Simulation summary

crystal & system & theory & remark & conduction band offset (GaSe's edge minus the polar layer's) [eV] & conduction band edge of GaSe relative to the vacuum below the polar layer [eV] \\
\hline
GaSe monolayer on a polar CuBiP$_2$Se$_6$ monolayer & √3×√3/1×1 supercell, twist angle 30°, polar layer strained to match, its polarization pointing away from GaSe, which is on its Cu-free side & r²SCAN+rVV10 & not checked against measurements & 0.715 & -3.178 \\